First-principles data

Formula; Space group; System; Method; Calculated band gap [eV]; experiment
tetragonal Hf2TaSiO8; No. 115; at 1.5 GPa; r2SCAN meta-GGA; 0.00; -
spinel CoNi2S4; -; -; DFT-LDA; 0.00; band gap = 0 eV (spinel, metallic, no gap)